Ge2 S1 Sn2 Te3 (P4mm)
functional: PBEsol
computed minimum direct energy gap: 0.441 eV

Ga1 Hf1 Pd1 (P-62m)
functional: MACE-MPA-0 (machine-learned potential)
remark: doubtful: it relaxed to a cell whose proportions differ from the given one's by over 8%
elastic tensor component C44: 74.80 GPa
isotropic Poisson ratio (VRH): 0.343
longitudinal wave velocity of the polycrystalline aggregate: 4.346 km/s
transverse acoustic velocity v_T in polycrystalline form: 2.127 km/s
θ_D from the mean sound velocity: 275.5 K

MnTe (P42/mnm), on the lattice of ZnTe
functional: r2SCAN
density of states within about 0.2 eV of the Fermi energy: 0.554 states/eV per atom
degree of spin polarisation around E_F: -56.54 %
largest on-site spin moment: 4.254 Bohr magnetons
measured: unstrained MnTe (NiAs type, P63/mmc): ordered moment = 5 μB (for Mn)

MgVBr6 (R-3)
functional: r2SCAN
density ρ: 4.360 g/cm3
mean distance to the closest neighbouring atom: 2.516 Å
lattice constant a: 6.467 Å
unit-cell edge length c: 17.50 Å
mean bond length between the Br site and its 2 nearest neighbours: 2.585 Å

Hf2 La1 Mg3 (P4/mmm)
functional: SevenNet-l3i5 (machine-learned potential)
isotropic shear modulus μ (Hill approximation): 19.80 GPa
modulus of elasticity (Hill average): 53.48 GPa
elastic tensor component C11: 85.86 GPa
elastic tensor component C12: 34.13 GPa
elastic tensor component C13: 55.48 GPa
elastic tensor component C33: 78.87 GPa

TaO2 (P-3m1)
functional: rVV10
E_f: -2.43 eV per atom

B1 Ca1 Ge2 Ru2 (P4/mmm)
functional: HSE06
density of states within about 0.2 eV of the Fermi energy: 0.263 states/eV per atom

Zr2Nb3CrN6 (P3m1)
functional: LDA
density of states within about 0.4 eV of the Fermi energy: 0.435 states/eV per atom
degree of spin polarisation around E_F: -3.97 %
largest on-site spin moment: 1.871 Bohr magnetons

Ba2 Ga1 Se4 (P2_1/c)
functional: PBEsol
remark: without LO-TO splitting
maximum zone-center phonon frequency (no LO-TO splitting): 274 cm^-1

Cd1 Mg3 Pb1 Se1 Te4 (Cm)
functional: GW (G₀W₀@r2SCAN)
computed minimum direct energy gap: 2.658 eV

Fe7Co (I4/mmm)
functional: r2SCAN
B_0: 183 GPa

AlGaSSe2 (P1)
functional: PET-OMat-S (machine-learned potential)
transverse acoustic velocity v_T in polycrystalline form: 2.380 km/s
θ_D from the mean sound velocity: 256.6 K